{"formula": "alpha-B", "sg": "R3̄m", "case": "[11̄00] axis strained uniaxially by -0.75%", "xc": "HSE06@PBE", "calculated band gap [eV]": 2.0, "lab value": "unstrained B (phase not stated): band gap = 1.56 eV"}
{"formula": "orthorhombic Cu₃PS₄", "sg": "Pmn2₁", "case": "strained +2.25% in shear between [100] and [001]", "xc": "GGA-PBEsol", "remark": "doubtful", "mean electronic relative permittivity": 10.26, "long-wavelength refractive index (mean over directions)": 3.202}
{"formula": "iridarsenite (IrAs₂)", "xc": "GGA-PBEsol", "calculated band gap [eV]": 0.9, "lab value": "optical gap = 1.0 eV (300 K, direct, approximate)"}
{"formula": "cubic Ba₂ZrSnO₆", "sg": "Fm3̄m", "xc": "r²SCAN", "energy of formation [eV/atom]": -3.1}
{"formula": "orthorhombic Ge₂N₂O", "sg": "Cmc2₁", "case": "biaxial ε_∥ = -1.6%, (001) plane", "xc": "GGA-PBEsol", "remark": "doubtful", "mean distance to the nearest neighbour [Å]": 1.787, "shortest distance from Ge to its first shell of neighbours [Å]": 1.762, "longest distance from Ge to its first shell of neighbours [Å]": 1.830}
{"formula": "trigonal Tl₂As₂HfS₆", "sg": "P3̄", "xc": "GGA-PBE", "elastic Debye temperature [K]": 178.6}
{"formula": "TiZrSnSe₆", "case": "sheet", "xc": "PET-OMAD-S (machine-learned potential)", "mean in-plane Young's modulus of the sheet [N/m]": 46.91}
{"formula": "VSSe", "case": "sheet", "xc": "GGA-PBEsol", "net moment [μB/atom]": 0.1}
{"formula": "zinc-blende CdTe", "sg": "F-43m", "case": "+0.5% biaxial strain in the (110) plane", "xc": "B3LYP", "calculated smallest direct gap [eV]": 1.846, "lab value": "unstrained CdTe (F-43m): band gap = 1.45 eV (bulk)"}
{"formula": "tetragonal MgTiO₃", "sg": "P4mm", "case": "at a pressure of 10 GPa", "xc": "LDA", "change in volume [%]": -8.974}
{"formula": "monoclinic Sc₆AlN₇", "sg": "C2/m", "xc": "r2SCAN+rVV10", "volume [Å³/atom]": 11}
{"formula": "trigonal PbCdI₄", "sg": "P3m1", "xc": "PBE+D3(BJ)", "mean electron mass [m_e]": 0.51}
{"formula": "CdZn4S5", "sg": "P3m1", "case": "+2% biaxial strain in the (0001) plane, other dimensions held", "xc": "GGA-PBE", "mean electron mass [m_e]": 0.18}
{"formula": "monoclinic TiVO₄", "sg": "Pc", "xc": "LDA", "remark": "doubtful: it includes the strain energy of another functional's geometry", "energy of formation [eV/atom]": -3.0}
{"formula": "orthorhombic Ga₃SbAs₂", "sg": "Imm2", "xc": "GGA-PBEsol", "shear modulus (Hill average) [GPa]": 38.24, "Young's modulus (Hill average) [GPa]": 95.10}
{"formula": "η-AuSn₄", "sg": "Ccce", "case": "biaxial ε_∥ = +1%, (001) plane", "xc": "revTPSS", "density of states within about 0.2 eV of the Fermi level [states/eV per atom]": 0.454, "energy relative to the unstrained cell [meV/atom]": 1.625, "mean in-plane stress, positive in tension [GPa]": 1.016}